* CuGa3Sb2Se2 in P-4m2: DFT-HSE06 (remark: without LO-TO splitting) highest phonon wavenumber at q = 0 (without LO–TO splitting) 250 1/cm
* CrB-type VB in Cmcm, no. 63, -1.6% axial strain in the [010] direction: PET-OMAD-S (machine-learned potential) strain energy per atom 3.947 meV per atom, tension-positive uniaxial stress -9.170 GPa
* NbWSi in Fmmm, no. 69: vdW-DF3-opt2 average volume per atom 15.3 A^3/atom
* Al$_{2}$SnSe in I-42d, no. 122, +3% (110) biaxial strain, out-of-plane dimension fixed: M08-SO calculated direct band gap 3.036 eV
* Ba$_{4}$SbICl$_{4}$ in Cm, no. 8, +1.5% axial strain in the [010] direction: DFT-HSE06 calculated energy gap 2.36 eV
* MnRh2Ti in Fm-3m: optB86b-vdW magnetic moment per atom 1.20 μB/atom
* SnHfO3 in P21/m, on the lattice of PbHfO3: DFT-HSE06 calculated energy gap 2.79 eV
* Sr$_{2}$Ir$_{2}$GaSn in P4mm, no. 99: PET-OMAD-S (machine-learned potential) B$_{0}$ 48 GPa